Simulation summary

1. MgF2(110), ligand transfer F* + BCl3 → Cl* + BFCl2, which hands Cl to a top Mg atom (originally bonded to 5 F; already with 1 Cl in place of as many F), 1.58 nm² cell: r2SCAN+rVV10 (remark: the product has a lower form) length of the new Cl-Mg bond in the product 2.49 Å